Compound, Symmetry, System, Functional, Remark, Result
"TiO₂:Al (rutile, 2 Al_Ti + 1 V_O in 8 f.u.)", -, "lowest-energy configuration found, (110) film epitaxially strained to MoO₂, space group P1, axes of the ideal rutile cell with a ≤ b", DFT-PBEsol, "the same calculation in r2SCAN+rVV10 missed its lab check; the cell is polar, so this may be a frozen ferroelectric's response; r2SCAN+rVV10 missed a lab check of how strain shifts anatase's soft mode; undoped rutile TiO2 comes out much too soft", soft-mode frequency (E ∥ a) 84 cm⁻¹; frequency of the b-polarised soft phonon 84 cm⁻¹; soft phonon frequency for polarization along c 126 cm⁻¹; fractional soft-mode contribution to ε_ion along a 0.47; soft-mode share of the b-axis lattice permittivity 0.47; c-axis soft-mode contribution normalized to the c-axis ionic dielectric constant 0.27
polar orthorhombic (Pca21) HfO₂ with Lu on 6.25% of the cation sites and compensating vacancies on 1.56% of the O sites, -, "all stresses relaxed to zero, one SQS model Hf₃₀Lu₂O₆₃, homogeneous (not domain-wall) switching with polar and spacer layers swapped", r²SCAN+rVV10, this method missed its lab check; another path to the same state is lower; real films switch at far lower fields, "intrinsic coercive field from max. dE/dP along the path, forward switching 17.9 MV/cm; intrinsic switching field from the maximum slope of the energy path, backward 15.8 MV/cm"
MgO, Fm-3m, "recoiling Mg atom, bonded to 6 O, 184-atom cell at 0 K, kicked along [-1 -0.15 0.14], 12° from pointing at a bonded neighbour, on a line that passes 0.4 Å from the O atom 2.0 Å ahead, one trajectory after a recoil of 81 eV", r²SCAN molecular dynamics, -, kinetic energy of the primary knock-on atom at 3.11 fs 72.51 eV; kinetic energy of the primary knock-on atom at 4.47 fs 53.68 eV; kinetic energy of the primary knock-on atom at 7.07 fs 19.77 eV; kinetic energy of the primary knock-on atom at 10.05 fs 14.49 eV; kinetic energy of the primary knock-on atom at 15.16 fs 9.69 eV; kinetic energy of the primary knock-on atom at 22.86 fs 2.08 eV
monoclinic hafnium oxide, #14, "Ti_Hf–Hᵢ center, charge 0, spin 1/2, about C1 symmetry, nucleus: Hf with 7 O at 2.06 to 2.25 Å, 3.32 Å from the atom with the most spin", DFT-HSE06, hardly checked against measurements for such a metal; the isotropic part lacks core polarization, A_iso(¹⁷⁷Hf) 9.30 MHz; axial hyperfine constant b of hafnium-177 with A∥ = a + 2b -0.23 MHz
gas-phase dissociation SiH(NMe2) → SiH + NMe2, -, -, CCSD(T)//ωB97X-D3(BJ), not checked against measurements, dissociation energy at 0 K 4.12 eV
"2,2,6,6-tetramethyl-3,5-heptanedione (enol) adsorbed on amorphous Al2O3 with 7.2 OH per nm²", -, "undissociated, 0.45 molecules/nm²", r²SCAN+rVV10, "one small patch, and a learned potential made the glass; the surface is metastable, as it has a lower form", "deformation energy of the surface 0.77 eV; distortion energy of the adsorbate, E_dist,ads 0.42 eV; adsorbate-slab interaction energy, excluding deformation energies -2.67 eV; dispersion component of the adsorption energy from the nonlocal correlation functional -0.64 eV"
BCl₃ adsorption complex on clean Ta(110), -, "coverage 0.81 per nm², reacted: split into BCl (on Ta) and 2 × Cl (on Ta), 2 B-Cl bonds opened", vdW-DF2, the same calculation in r2SCAN+rVV10 missed its lab check; other products may be lower, adsorption energy of the reacted state relative to the gas-phase molecule (negative if exothermic) -4.00 eV
β-Si3N4(0001) with 6.0 NH2 and 6.0 NH per nm², -, "etch step (*N)2SiF2 + H2(g) → (*N)SiHF2 + *NH (H2 breaking the Si-N back bond; once the site has reacted with 1 HF; the site also has a dative bond to *NH2), 1.50 nm² cell", r²SCAN+rVV10, this method missed its lab check on barriers, activation barrier relative to the adsorbed state 1.70 eV; ETS relative to the separated reactants 1.61 eV
gas-phase dissociative ionization e⁻ + C6H5F → Ph⁺ + F + 2 e⁻, -, parent molecule: fluorobenzene, CCSD(T)//ωB97X-D3(BJ), -, 0 K thermochemical threshold energy 13.64 eV
amorphous indium gallium zinc oxide with an atomic ratio of In:Ga:Zn = 1:3:6, -, "O atom (neighbours Ga at 1.84 Å (which has 4 O), Ga at 1.87 Å (4 O), Zn at 2.01 Å (5 O)), quenched sample no. 1, free of defects", LAK ΔSCF on r²SCAN geometries, not checked against measurements; a learned potential made the glass, oxygen 1s core-level binding energy minus its mean value in the film without defects 0.27 eV
amorphous InGaZnO4, -, "O atom (neighbours Ga at 1.79 Å (which has 4 O), Ga at 1.80 Å (4 O); 2.88 Å from the defect) at an O vacancy holding one H (charge -1; as H on metal; the missing O was bonded to 1 In, 1 Ga and 1 Zn; nearest metals Zn at 2.0 Å, In at 2.1 Å, Ga at 2.2 Å, Ga at 2.6 Å and Ga at 2.9 Å)", LAK on r²SCAN geometries, "such values missed their lab check; a learned potential made the glass; it may ionize in a larger cell; metals trap two of the electrons, and in HSE06 such forms are almost never as stable as charge +1", ¹⁷O quadrupole coupling constant (C_Q) -5.22 MHz; asymmetry parameter η of the electric field gradient tensor 0.86
hydrogenated amorphous SiCN with 39 atomic percent hydrogen (simulated as Si₃₆N₂₂C₂₈H₅₄), -, "reaction Si-CH3 + H2O → Si-OH + CH4 of one molecule with one Si-CH3 bond, one typical scissile bond (1.87 Å), attack at Si bearing 1 H and 3 C, leaving-group C attached to 3 H and 1 Si at 105°, 113° and 114° to the scissile bond", PBE0-D3(BJ) on r²SCAN+rVV10 geometries, the same calculation in r2SCAN+rVV10 missed its lab check on reaction energies; the glass is a bond-switching model, "energy of reaction (referenced to the free gas and pristine glass, with the byproduct desorbed to the gas phase, negative when favorable) -1.13 eV"
In₂O₃ in the amorphous phase, -, "O atom (bonded to 4 In; 3.58 Å from the defect) at interstitial H (charge -1; as a hydroxyl; nearest metals In at 2.6 Å, In at 2.7 Å, In at 2.7 Å, In at 2.8 Å and In at 2.9 Å)", DFT-r2SCAN, "such values missed their lab check; a learned potential made the glass; it may ionize in a larger cell; metals trap two of the electrons, and in HSE06 such forms are almost never as stable as charge +1", ¹⁷O quadrupole coupling constant (C_Q) -2.45 MHz; asymmetry parameter η of the electric field gradient tensor 0.83
a-SiO₂ (4.1 OH/nm²), -, "reaction O-[C4H12NSi]* + Ru(dmpd)2 → O-Ru(dmpd)* + [C4H12NSi]dmpd (Ru(dmpd)2 = bis(2,4-dimethylpentadienyl)ruthenium) at a full inhibitor layer of bis(dimethylamino)dimethylsilane (bound by SiMe2(NMe2)2 + H* → SiC4H12N* + C2H7N; 2.1 per nm²), less one molecule per cell,, 1.45 nm² surface unit cell, gas-phase pressure of 10 Pa", transition-state theory on r²SCAN+rVV10, "not checked against measurements; from a constrained structure, not a true saddle; one patch of a glass that a learned potential made; the final products' energy is unknown; the reference layer relaxed to a lower form; the slab has a lower form; with estimated vibrations", "log10(r_net / s⁻¹) per site at 150 °C, competing reactions neglected -48.3; log10(r_net / s⁻¹) per site at 250 °C, competing reactions neglected -39.3; log10(r_net / s⁻¹) per site at 350 °C, competing reactions neglected -33.2"
free pair of neutral chlorine and iron atoms, -, "lowest potential curve found, separated-atom asymptote set to zero", scalar-relativistic PBE0, not checked against measurements, V(r = 0.2 Å) 8440.9 eV; V(r = 0.25 Å) 5307.5 eV; V(r = 0.3 Å) 3472.0 eV; V(r = 0.35 Å) 2348.7 eV; V(r = 0.4 Å) 1630.7 eV; V(r = 0.45 Å) 1166.5 eV
otherwise hydrogen-covered germanium (111) surface, -, "reaction CH3* + H* → CH4(g) (recombinative desorption) at two neighbouring top atoms (Ge-CH3 and Ge-H), 1.25 nm² supercell", HSE06-D3(BJ)//r²SCAN+rVV10, not checked against measurements, "overall reaction energy, products separated 1.36 eV; pre-desorption reaction energy (to adsorbed products) 1.13 eV; energy cost of desorbing the gaseous product from the surface 0.23 eV"